compound & space group & case & functional & result \\
\hline
hexagonal CsMgCl$_{3}$ & P6$_{3}$/mmc, no. 194 & -0.5% equibiaxial strain in (0001) & PBE & lowest zone-center optical phonon frequency (negative if imaginary) 30.72 cm-1; average high-frequency dielectric constant 2.641 \\
ScSbGe$_{2}$Te$_{2}$ & P4mm, no. 99 & - & PET-OMat-S (machine-learned potential) & lowest zone-center optical phonon frequency (negative if imaginary) -35.12 cm-1 \\
double perovskite Cs2AgInF6 & Fm-3m & - & PBEsol & lowest zone-center optical phonon frequency (negative if imaginary) 56.61 cm-1; average high-frequency dielectric constant 2.741; n$_{avg}$ (long-wavelength limit, mean over directions) 1.656; signed birefringence (n$_{ε}$ − n$_{ω}$) 0.000 \\
sinoite (Si$_{2}$N$_{2}$O) & - & -2% equibiaxial strain in (010) & PBEsol & lowest zone-center optical phonon frequency (negative if imaginary) 191.4 cm-1 \\
wurtzite GaP & P63mc & +1% biaxial strain in the (10-10) plane & LDA & lowest zone-center optical phonon frequency (negative if imaginary) 75.24 cm-1 \\
CeCo2Ga2 & I4/mmm & - & PET-OMat-S (machine-learned potential) & lowest zone-center optical phonon frequency (negative if imaginary) 73.38 cm-1 \\
LiCNi$_{3}$ & Pm$\bar{3}$m, no. 221 & - & PET-OMat-S (machine-learned potential) & lowest zone-center optical phonon frequency (negative if imaginary) 135.3 cm-1 \\
Zr$_{4}$CN & P2/c, no. 13 & - & SevenNet-0 (machine-learned potential) & lowest zone-center optical phonon frequency (negative if imaginary) 75.15 cm-1 \\